Computed values

We ran rev-vdW-DF2 on O atom adsorbed on Mo(110) at an O precoverage of 6.2 nm⁻² (surface cell area 1.12 nm²) and found that its net charge of the adsorbed species by Bader analysis is -1.04 e, its change in surface work function after adsorption is 0.17 eV and its top harmonic vibrational frequency of the adsorbed species is 504 1/cm. When CH₂C(O)O adsorbed on Ir(111) already carrying 9.7 O adatoms per square nanometre (surface cell area 1.03 nm²) is calculated with rev-vdW-DF2 (remark: the layer rearranges into a higher form than its reference, and a lower one may exist; the search may have missed a lower arrangement of the layer), the net charge of the adsorbed species by Bader analysis is -0.60 e, the change in surface work function after adsorption is -0.16 eV and the top harmonic vibrational frequency of the adsorbed species is 3101 1/cm. When SiH4 adsorbed on Si-terminated tetragonal MoSi2(112) precovered with 4.0 N(CH3)2 per nm² (surface cell area 1.24 nm²) is calculated with rev-vdW-DF2, the net charge of the adsorbed species by Bader analysis is 0.00 e, the change in surface work function after adsorption is 0.03 eV and the top harmonic vibrational frequency of the adsorbed species is 2177 1/cm. We ran r2SCAN+rVV10 on WCl₆ on clean Co(0001) (not dissociated, surface concentration 1.19E14 cm-2) (remark: partly dissociated, with a bond stretched by over 18%; at best metastable, as a reacted form is lower in r2SCAN+rVV10) and found that its net charge of the adsorbed species by Bader partitioning is -1.26 e, its Φ(with adsorbate) − Φ(without adsorbate) is 0.31 eV and its unsigned net spin moment of the adsorbate by Hirshfeld population analysis is 1.70 μB. When Si(OEt)4 adsorbed on bare monoclinic HfO2(-111) (not dissociated, surface concentration 0.76E14 cm-2) is calculated with r2SCAN+rVV10, the net charge of the adsorbed species by Bader partitioning is 0.11 e and the E_vac(after adsorption) − E_vac(before adsorption) is -1.12 eV. When PF₂/NiSi₂(111) (Si-terminated) is calculated with rev-vdW-DF2, the net charge of the adsorbed species by Bader analysis is -0.33 e, the Δφ on adsorption at 1.15 nm² per adsorbate is 0.26 eV and the top harmonic vibrational frequency of the adsorbed species is 748 1/cm. When SiCl₄ on the 2×1 reconstructed Si(100) surface terminated by one H per dimer atom (not dissociated, surface concentration 0.85E14 cm-2) is calculated with r2SCAN+rVV10, the net charge of the adsorbed species by Bader partitioning is -0.02 e and the E_vac(after adsorption) − E_vac(before adsorption) is -0.03 eV. When O₂ adsorbed on θ-TaN(0001) terminated by a complete layer of NH at the sites of the next N (not dissociated, surface concentration 1.12E14 cm-2) is calculated with r2SCAN+rVV10 (remark: the program warned about an electronic state; an idealized termination), the net charge of the adsorbed species by Bader partitioning is -0.28 e, the Φ(with adsorbate) − Φ(without adsorbate) is 0.94 eV and the unsigned net spin moment of the adsorbate by Hirshfeld population analysis is 1.68 μB. When Ni(CH₂CHCH) adsorption on Ni-terminated δ-Ni₂Si(100), axes ordered b < a < c is calculated with rev-vdW-DF2, the net charge of the adsorbed species by Bader analysis is -0.52 e, the Δφ on adsorption at 1.05 nm² per adsorbate is -0.50 eV and the top harmonic vibrational frequency of the adsorbed species is 3078 1/cm. When Ti(CH3CH(CH3)O)(CH3C(CH3)O) adsorbed on Si/Ti-terminated C54-TiSi2(131) (axes a < b < c) is calculated with rev-vdW-DF2, the net charge of the adsorbed species by Bader analysis is -0.06 e, the Δφ on adsorption at 1.11 nm² per adsorbate is -0.90 eV and the top harmonic vibrational frequency of the adsorbed species is 3020 1/cm. We ran rev-vdW-DF2 on RuCp(CO) adsorbed on Ru(10-15) and found that its net charge of the adsorbed species by Bader analysis is -0.46 e, its Δφ on adsorption at 1.35 nm² per adsorbate is -0.27 eV and its top harmonic vibrational frequency of the adsorbed species is 3115 1/cm. When cyclo-C(CO)CCHCHCH adsorbed on Pt(111) is calculated with rev-vdW-DF2, the net charge of the adsorbed species by Bader analysis is -0.13 e, the Δφ on adsorption at 1.29 nm² per adsorbate is -0.44 eV and the top harmonic vibrational frequency of the adsorbed species is 3140 1/cm.